First-principles data

cadmium(II) oxide, free-standing 2D crystal, +1.2% biaxial strain in its plane
functional: LDA
highest Γ-point phonon frequency of the simulation cell: 464.9 1/cm

simple cubic Ge (Pm-3m)
functional: PET-OMAD-S (machine-learned potential)
highest Γ-point phonon frequency of the simulation cell: 147.9 1/cm

copper(I) tetrathiophosphate (Pc)
functional: PET-OMAD-S (machine-learned potential)
highest Γ-point phonon frequency of the simulation cell: 451.5 1/cm
total energy with respect to the Pmn21-ordered phase: 122.6 meV atom⁻¹

manganese(II) selenide (I-4m2), +2% biaxial strain in the (110) plane
functional: MACE-MPA-0 (machine-learned potential)
remark: doubtful
highest Γ-point phonon frequency of the simulation cell: 181.5 1/cm
strain-induced change in total energy: 2.763 meV atom⁻¹
mean in-plane stress σ∥ (positive = tensile): 0.830 GPa

ordered GaTe0.5Se0.5 (Pbcm)
functional: PET-MAD-S 1.6 (machine-learned potential)
highest Γ-point phonon frequency of the simulation cell: 261.1 1/cm
total energy with respect to the Fmmm-ordered phase: 0.694 meV atom⁻¹

rock-salt ZnO (Fm-3m)
functional: CHGNet 0.3.0 (machine-learned potential)
highest Γ-point phonon frequency of the simulation cell: 436.6 1/cm

silver iron oxide (Cmcm), +2% uniaxial strain along [100]
functional: PBE
highest Γ-point phonon frequency of the simulation cell: 583.7 1/cm
maximum local spin moment: 3.627 μ_B
strain-induced change in total energy: 2.055 meV atom⁻¹

indium metal (R-3m)
functional: PBE+D3(BJ)
remark: doubtful: the k-mesh, or the interpolation on it, may be too coarse
highest Γ-point phonon frequency of the simulation cell: 139.1 1/cm

CrMgCaO4 (Fmm2)
functional: SevenNet-0 (machine-learned potential)
remark: not the ground state
highest Γ-point phonon frequency of the simulation cell: 650.6 1/cm

ZnCl2 (R-3m)
functional: r²SCAN+rVV10
highest Γ-point phonon frequency of the simulation cell: 266.8 1/cm

VTaN2 (P-6m2), P-6m2 order with 33% unlike pairs
functional: PET-MAD-S 1.6 (machine-learned potential)
highest Γ-point phonon frequency of the simulation cell: 685.2 1/cm
total energy with respect to the P3m1-ordered phase: 30.60 meV atom⁻¹

In4P2AsSb (C2)
functional: GFN1-xTB (tight binding)
highest Γ-point phonon frequency of the simulation cell: 335.4 1/cm
total energy with respect to the Pmm2-ordered phase: -8.215 meV atom⁻¹

ordered W0.5Mo0.5O3 (C2/m)
functional: PBEsol
highest Γ-point phonon frequency of the simulation cell: 1017 1/cm

B2 AuMn (Pm-3m)
functional: SevenNet-0 (machine-learned potential)
highest Γ-point phonon frequency of the simulation cell: 150.9 1/cm